DFT results

| Compound | System | Method | Remark | Isotropic hyperfine coupling constant A_iso of the 75As nucleus with the most spin density, charge state +1 [MHz] |
|---|---|---|---|---|
| a regular As-As bond with added 2 H near the interface of Al2O3 on As-terminated In0.5Ga0.5As(001) | 1.2 Å into the In0.5Ga0.5As from interface 1, the upper As-terminated (001) face of In0.5Ga0.5As against Al2O3 | HSE06 | one site in one model; this method missed its lab check | 157.9 |